When a surface Rh atom (bonded to 9 Rh, and to C of the adsorbate; 0.1 Å above the adsorbate-free surface's top heavy atom) beside reacted ZnEt2 (split into C2H5Zn (on Rh) and C2H5 (on Rh)) on bare Rh(111) (coverage 1.01 per nm²) is calculated with r2SCAN+rVV10 (remark: other products may be lower), the shortest Rh–Rh bond is 2.65 Å, the longest Rh–Rh bond length is 2.76 Å and the Rh–C bond length to the adsorbate is 2.10 Å.